Simulation summary

formula & symmetry & case & functional & theoretical smallest direct gap [eV] \\
\hline
rhombohedral HgInPSe(11-20) slab & R3m & film 10.5 angstroms in thickness & hybrid DFT (HSE06) & 1.453 \\